First-principles data

r2SCAN with HSE06 band edges gives a Rh substitutional on Hf in HfZrO₄ in Cmmm a zero-phonon line (ZPL) for electron capture at q = 0 of 3.41 eV, a reorganisation energy λ for electron capture by a centre of charge 0 of 0.79 eV, a mean energy of the phonons coupled to electron capture by a center of charge 0 of 79 meV, a lower bound on the HR factor for electron capture at charge 0 of 10.1, a classical activation energy for non-radiative electron capture by a centre of charge 0 of 2.17 eV and a luminescence band width at 300 K for capture of an electron by the defect with charge 0 of 0.62 eV. rev-vdW-DF2 predicts that an atomic O adlayer on the Al/Ru-terminated RuAl(110) surface (O coverage of 5.3 atoms/nm²) (remark: this method missed its lab check on pure metals) has a reaction energy per O atom for H₂O(g) → O* + H₂(g), negative if exothermic of -0.84 eV. DD-PBE0 on HSE06 geometries predicts that the complex formed by an Al substitutional on Ge and a H interstitial defect in α-quartz GeO₂ in P3₁21 (charge +1, spin 1/2, about C1 symmetry, nucleus: O with 1 Al at 1.70 Å and 1 Ge at 1.73 Å, 2.7 Å from the atom with the most spin) (remark: HSE06, which gave the structure, may spread the hole too far) has an isotropic part of the ¹⁷O hyperfine tensor of -14.3 MHz, a ¹⁷O anisotropic hfi parameter (A∥ − a)/2 of -13.2 MHz, an e²qQ/h for ¹⁷O of -5.71 MHz and a net spin within the atom's Voronoi cell of 0.074 electrons. PBEsol ΔSCF on r2SCAN+rVV10 geometries gives an F atom (in F5W; bonded to W; F-W 1.86 Å) of reacted WF6 (split into F5W (on Ga and O) and F (on Ga)) on bare β-Ga2O3(010) (coverage 0.73 per nm²) (remark: not checked against measurements; the surface is metastable, as it has a lower form; other products may be lower; less sure, as electrons probably drifted into a level that the hole pulls down) a F 1s binding energy shift relative to F bonded to W in gas-phase WF₆ of -2.69 eV. PBEsol on rescaled r2SCAN geometries predicts that the bound vacancy–sulfur pair in W in Pm-3n (lowest-energy W site, thermal-equilibrium vacancies, p(S₂) = 1 bar, no compound formed) (remark: not checked against measurements) has a base-10 logarithm of the solid solubility of sulfur at 100 °C in atoms per matrix atom of -16.6, a base-10 logarithm of the solid solubility of sulfur at 400 °C in atoms per matrix atom of -11.1 and a base-10 logarithm of the solid solubility of sulfur at 800 °C in atoms per matrix atom of -8.5. optB86b-vdW on r2SCAN geometries gives V migration by the vacancy mechanism in CuAl2 in I4/mcm (on Al's site, paired with a vacancy of Al) (remark: the same calculation in r2SCAN missed its lab check; an upper bound) a Q at fixed vacancy concentration of 0.63 eV. PBEsol predicts that Cl diffusion along the Σ11 (113)[1-10] symmetric tilt grain boundary in fcc Ag (remark: the same calculation in r2SCAN missed its lab check) has a migration energy of the Cl–vacancy pair on Ag sites along [1-10] of 0.64 eV, a migration energy of the Cl–vacancy pair on Ag sites along [33-2] of 1.02 eV, an E_m of the Cl interstitial/interstitialcy along [1-10] of 0.49 eV and an E_m of the Cl interstitial/interstitialcy along [33-2] of 0.66 eV. r2SCAN gives P on Si's site near the interface of SiO2 on Si(001) (2.7 Å into the Si from interface 1) (remark: one site in one model; one charge is only metastable; includes a wider rearrangement of the stack; the same calculation in HSE06 missed its lab check) a (0/-1) charge transition level above the Si VBM of 0.98 eV. r2SCAN+rVV10 on r2SCAN geometries gives the recoil ejection of H from the surface of initially bare Ge(100), with buckled dimers (p(2×2)), then modified (added HCl: 3.1 per nm²) (kick along the outward normal to the H atom, which has 1 H-Ge bond to the surface and lies 0.52 Å below the highest atom, 1.28 nm² cell at 0 K) (remark: the same calculation in r2SCAN missed its lab check on differences between elements' cohesive energies) a neutral H removal energy at frozen geometry of 3.18 eV. r2SCAN predicts that the complex formed by a B substitutional on Si and a Cl substitutional on C in 4H-SiC in P6₃mc (4H polytype, +2 charge state, Si site with 4 C neighbors at 1.88–1.89 Å and C site with 4 Si neighbors at 1.88–1.90 Å) has an average Bader charge of 3 C atoms 2.1 Å from the defect center of -2.60 e, an average Bader charge of 3 Si atoms 2.9 Å from the defect center of 2.72 e, an average Bader charge of 5 Si atoms 3.1 Å from the defect center of 2.71 e, an average Bader charge of 4 C atoms 3.3 Å from the defect center of -2.72 e, an average Bader charge of 3 Si atoms 3.7 Å from the defect center of 2.73 e and a Bader charge of one C atom 4.2 Å from the defect center of -2.73 e. HSE06 ΔSCF on r2SCAN+rVV10 geometries gives a surface O atom (bonded to H and La, and to Hf of the adsorbate; donating an H bond to O; 0.2 Å above the adsorbate-free surface's top heavy atom) beside the adsorbed product of the step O-Hf(C5H5)(NMe2)2* + H2O → O-Hf(C5H5)(NMe2)(OH)* + HNMe2 (earlier: HfCp(NMe2)3 binds at O-H and loses NMe2 as HNMe2) on (0001) face of hexagonal-phase La₂O₃ after hydroxylation, with OH at an areal density of 10.0 nm⁻² (coverage 0.83 × 10¹⁴ cm⁻²) (remark: its lab check passed, but had no case like this; one of several forms of this termination; the surface is metastable, as it has a lower form; the substrate's O line converged slowly; the product may have lower forms; a little less sure, as it converged slowly) a XPS chemical shift of O 1s from the substrate component of 2.42 eV. PBE0-D3(BJ) on r2SCAN+rVV10 geometries predicts that the reaction Hf-O + NH3 → Hf-NH2 + H-O of one molecule with one Hf-O bond in amorphous La₂Hf₂O₇ network (at one 1.99 Å bond picked for a low product, with the attacked Hf bonded to 5 O, and the leaving O to 2 Hf and 2 La at angles of 95°, 124° and 127° to the bond) (remark: a learned potential made the glass; the attacked bond doesn't fully break; a higher saddle may lie on the way) has a theoretical gamma-point energy gap of the simulation cell at the TS geometry of 6.00 eV. HSE06 (relaxed in HSE06) + transition-state theory with r2SCAN prefactors gives interstitial H in amorphous In-Sn-Zn-O with an In:Sn:Zn atomic ratio of 1:1:1 (150-atom cell, configuration 2) (remark: a learned potential made the glass; the activation energy is too high, to judge by measurements on In-Ga-Zn oxides) a log10 of the defect diffusivity in cm²/s, charge +1, 100 °C of -19.8, a log10 of the defect diffusivity in cm²/s, charge +1, 200 °C of -16.1, a log10 of the defect diffusivity in cm²/s, charge +1, 300 °C of -13.8 and a log10 of the defect diffusivity in cm²/s, charge +1, 400 °C of -12.1. r2SCAN on HSE06 geometries predicts that the complex formed by a F substitutional on N and a Fe substitutional on Ga in GaN (charge +2, spin 5/2, about Cs symmetry, nucleus: N with 1 Fe at 1.91 Å and 3 Ga at 1.95 to 1.97 Å, 1.91 Å from the atom with the most spin, mean of 2 alike) (remark: in a test radical the isotropic part was over 25% off the all-electron value) has an isotropic part of the nitrogen-14 hyperfine tensor of 5.63 MHz and a ¹⁴N dipolar HFCC A_dip (A∥ = A_iso + 2A_dip) of 1.01 MHz. HSE06 gives an Ag substitutional on Hf in m-HfO₂ (charge -2, spin 1/2, about C1 symmetry, nucleus: Hf with 7 O at 1.99 to 2.27 Å, 3.7 Å from the atom with the most spin) (remark: hardly checked against measurements for such a metal; the isotropic part lacks core polarization) an A_iso(¹⁷⁷Hf) of 12.4 MHz and a ¹⁷⁷Hf dipolar HFC A_dip (A∥ = A_iso + 2A_dip) of 1.18 MHz. ωB97X-D3(BJ) gives gaseous Pt(MeCp)I3 a μ of 8.07 D. r2SCAN with half a core hole gives an O atom (of a hydroxyl; neighbours In at 2.22 Å (which has 5 O), In at 2.26 Å (5 O), In at 2.27 Å (6 O); H at 1.002 Å; 1.0 Å from the defect) at interstitial H (charge +1; as a hydroxyl; nearest metals In at 2.5 Å, In at 2.6 Å, In at 2.7 Å, In at 2.8 Å and Zn at 2.9 Å) in indium zinc oxide (amorphous, 5 In per 1 Zn) (broadened by 1 eV, energy scale aligned to the experimental peak of ZnO) (remark: such values missed their lab check; a learned potential made the glass) an O K-edge onset energy (σ = 0.25 Mb) of 532.69 eV, a normalized first moment of the O K-edge XAS spectrum over 528–548 eV of 539.97 eV, an energy position of peak 1 of 4 in the O K-edge X-ray absorption near-edge structure of 534.3 eV, a photon energy of O K-edge absorption peak 2 of 4 of 540.1 eV, an energy of the 3rd of 4 absorption maxima at the oxygen K edge of 541.9 eV and an energy of the 4th of 4 peaks in the oxygen K-edge X-ray absorption spectrum of 546.3 eV. r2SCAN predicts that a free-standing 0.98 nm thick (100) film of Nb3Al in Pm-3n (7 atomic layers, both faces Al/Nb-terminated) (remark: magnetic here, unlike the bulk, perhaps spuriously; functionals differ widely on its moments) has a Fermi-level DOS per atom of 1.08 states/(eV atom). r2SCAN ΔSCF gives an O atom (of a hydroxyl; neighbours Ga at 1.91 Å (which has 4 O), Zn at 2.19 Å (4 O), In at 2.37 Å (6 O); H at 0.989 Å; 0.99 Å from the defect) at interstitial H (charge +1; as a hydroxyl; nearest metals Ga at 2.3 Å, Zn at 2.3 Å, Ga at 2.4 Å, Ga at 2.5 Å and In at 2.8 Å) in amorphous In-Ga-Zn-O (In:Ga:Zn = 1:4:1) (remark: a learned potential made the glass; without the cell's charged background, about 0.2 eV higher per unit of positive charge) a XPS chemical shift ΔE_b of the O 1s level relative to its mean in the defect-free film of 1.44 eV. HSE06 ΔSCF on r2SCAN+rVV10 geometries gives a Si atom (in H5O3Si2; bonded to H, O and Si, and to O of the surface) of the adsorbed product of the step O-SiH2(SiH3)* + O3 → O-SiH(SiH3)(OOOH)* (earlier: Si3H8 binds at O-H and loses SiH3 as SiH4) on α-cristobalite SiO2(101) with 4.9 single silanols per nm² (coverage 0.61 per nm²) (remark: its lab check passed, but had no case like this; the product may have lower forms) a Si 2p3/2 BE (vs. E_vac of the adsorbate-free surface, one-point calibration to experiment) of 107.39 eV and a XPS chemical shift of Si 2p3/2 from the substrate component of -1.30 eV. r2SCAN-D4/SMD//B3LYP-D4 predicts that the aqueous cleavage of the Ge-Si bond of GeH2-Si on an edge of a ten-atom cage cut from silicon and capped with H, as on a (100) face, with Si elsewhere (a cluster model of SiGe) by OH⁻ (with 3 extra water molecules treated explicitly, 1 mol L⁻¹ etchant, direct pathway involving no adduct) (remark: this method missed its lab check; ωB97M-V's barriers for Ge and SiGe are far above those from measured etch rates) has an activation free energy at 25 °C (largest rise from the reactants or any earlier minimum) of 103.2 kJ mol⁻¹ and a decadic logarithm of the Eyring–Polanyi rate per bond in s⁻¹ at 25 °C with etchant at 1 mol dm⁻³ of -5.3. r2SCAN+rVV10 predicts that the etch step (*N)3SiF + HF(g) + HF(g) → (*N)2SiF2 + *NH + HF(g) (HF breaking the Si-N back bond, with a second HF as the proton's relay) on β-Si3N4(10-10) with 4.5 NH2 and 4.5 NH per nm² (1.32 nm² cell) has a ΔE_ZPE (coadsorption of both molecules, before reaction) of 0.14 eV and a ZPE contribution to the overall reaction energy (reactants and products both separated) of 0.12 eV. LAK ΔSCF on r2SCAN geometries predicts that an O atom (neighbours Ga at 1.89 Å (which has 4 O), In at 2.17 Å (6 O), In at 2.20 Å (6 O), In at 2.29 Å (5 O)) in amorphous In-Ga-Zn-O (In:Ga:Zn = 3:1:1) (quenched structure 6, no defects) (remark: not checked against measurements; a learned potential made the glass) has a XPS chemical shift ΔE_b of the O 1s level relative to its mean in the defect-free film of -0.01 eV. r2SCAN+rVV10//rev-vdW-DF2 predicts that MoH2Cp2 adsorbed on Mo(321) precovered with 10.8 H per nm² (lateral cell area: 1.67 nm²) (remark: the same calculation in rev-vdW-DF2 missed its lab check on clean surfaces; an adsorbate's ring lies on the surface, and has nearly left its metal) has an E_ad (negative = bound) of -3.52 eV.